{"formula": "Cu₂WS₄", "case": "freestanding sheet, uniaxial ΔL/L0 = +1% along the in-plane direction orthogonal to a shortest lattice vector", "xc": "PET-OMat-S (machine-learned potential)", "lowest Γ-point phonon frequency excluding acoustic modes (imaginary reported as negative) [cm^-1]": 90.03}
{"formula": "ordered Hf₀.₅Zr₀.₅O₂", "sg": "P-4m2", "case": "12 GPa", "xc": "GGA-PBEsol", "lowest Γ-point phonon frequency excluding acoustic modes (imaginary reported as negative) [cm^-1]": 132.1}
{"formula": "HgZnSeTe", "sg": "R3m", "case": "(10-10) biaxial strain, ε = -2%", "xc": "LDA", "lowest Γ-point phonon frequency excluding acoustic modes (imaginary reported as negative) [cm^-1]": 18.31}
{"formula": "TiTaCo₂", "sg": "P4/mmm", "xc": "EAM (force field)", "lowest Γ-point phonon frequency excluding acoustic modes (imaginary reported as negative) [cm^-1]": 138.8}
{"formula": "fluorite-type PtIn₂", "case": "4 GPa", "xc": "r²SCAN", "lowest Γ-point phonon frequency excluding acoustic modes (imaginary reported as negative) [cm^-1]": 146.6}
{"formula": "LiBiO₃", "sg": "R-3c", "xc": "GGA-PBE", "lowest Γ-point phonon frequency excluding acoustic modes (imaginary reported as negative) [cm^-1]": -153.9}
{"formula": "FeCoPtPd", "sg": "Pmmm", "xc": "EAM (force field)", "lowest Γ-point phonon frequency excluding acoustic modes (imaginary reported as negative) [cm^-1]": 118.3}
{"formula": "FeTeSe", "sg": "Pmn2₁", "xc": "MACE-MPA-0 (machine-learned potential)", "lowest Γ-point phonon frequency excluding acoustic modes (imaginary reported as negative) [cm^-1]": 94.18}
{"formula": "InGa₂Al₃N₆", "sg": "P3m1", "case": "(10-10) biaxial strain, ε = -2.4%", "xc": "r²SCAN", "lowest Γ-point phonon frequency excluding acoustic modes (imaginary reported as negative) [cm^-1]": 67.14, "mean clamped-ion dielectric constant": 4.970, "static refractive index n(0) averaged over directions": 2.229}
{"formula": "MnRuPtNi₉", "sg": "P4mm", "xc": "MACE-MPA-0 (machine-learned potential)", "lowest Γ-point phonon frequency excluding acoustic modes (imaginary reported as negative) [cm^-1]": 86.35}
{"formula": "AcN", "sg": "P6₃mc", "case": "(0001) biaxial strain, ε = +0.75%", "xc": "GGA-PBEsol", "lowest Γ-point phonon frequency excluding acoustic modes (imaginary reported as negative) [cm^-1]": 63.68}
{"formula": "ordered In₀.₅Ga₀.₅Sb", "sg": "P3m1", "case": "(0001) biaxial strain, ε = +2%", "xc": "SevenNet-0 (machine-learned potential)", "lowest Γ-point phonon frequency excluding acoustic modes (imaginary reported as negative) [cm^-1]": 42.35}
{"formula": "GaBPSb", "sg": "Pmm2", "xc": "MACE-MPA-0 (machine-learned potential)", "lowest Γ-point phonon frequency excluding acoustic modes (imaginary reported as negative) [cm^-1]": 82.21}
{"formula": "MoHf₂C₃", "sg": "P6₃mc", "xc": "PET-OMat-S (machine-learned potential)", "lowest Γ-point phonon frequency excluding acoustic modes (imaginary reported as negative) [cm^-1]": 47.92}
{"formula": "RuFeTe₂Se₂", "sg": "P2/m", "case": "(100) biaxial strain, ε = +1.5%", "xc": "r²SCAN", "remark": "doubtful", "lowest Γ-point phonon frequency excluding acoustic modes (imaginary reported as negative) [cm^-1]": 113.6}
{"formula": "RbAgBrI", "sg": "R3m", "xc": "MACE-MPA-0 (machine-learned potential)", "lowest Γ-point phonon frequency excluding acoustic modes (imaginary reported as negative) [cm^-1]": 19.03}